| Formula | System | Theory | Remark | Result |
|---|---|---|---|---|
| CaZrO₃ (perovskite) | coherent (001) layer, biaxial misfit strain um = 0%, Pnma phase, pseudo-cubic axes ordered a ≤ b | DFT (PBEsol) | not checked against measurements | lattice constant a 3.991 Å; lattice constant b 3.991 Å; lattice constant c 3.994 Å; volume per formula unit 63.58 Å³; mean bond angle at the anions that join octahedra 144.9 degrees; largest deviation of a cell angle from 90° 2.0 degrees |
| the gas-phase reaction cyclo[C(CH3)(SiI3)CHCHCHCH] → cyclo[C(CH3)(SiI2)CHCHCHCH] + I | - | a collision-limit estimate on ωB97M(2)//PBE0-D3(BJ) with Lindemann falloff | not checked against measurements | log10 of an upper bound on the rate constant in s⁻¹ (300 °C, in 100 Pa of N2) -9.6 |
| amorphous In-Ga-Zn-O (In:Ga:Zn = 3:2:1) | O atom (bonded to 2 In and 1 Ga; 3.19 Å from the defect) at an O vacancy holding one H (charge +1; as H on metal; the missing O was bonded to 3 In and 1 Ga; nearest metals In at 1.9 Å, In at 2.2 Å, In at 2.6 Å, Ga at 2.7 Å and In at 3.8 Å) | DFT (r2SCAN) | such values missed their lab check; a learned potential made the glass | quadrupole coupling C_Q of ¹⁷O 5.39 MHz; field-gradient asymmetry η 0.57 |
| surface reaction SiH₂(CH₃)₂_ads → SiH₂CH₃_ads + CH₃_ads over Cu(111) | - | harmonic transition-state theory on rev-vdW-DF2 | this method missed its lab check on barriers; only an estimate, as no saddle converged | log10 of the forward rate constant in s⁻¹ (200 °C) 2.1; log10 of the forward rate constant in s⁻¹ (300 °C) 4.0; log10 of the forward rate constant in s⁻¹ (400 °C) 5.3; log10 of the backward rate constant in s⁻¹ (300 °C, per site at unit coverages) 8.4; log10 of the reaction probability per collision from the gas (300 °C) -7.7 |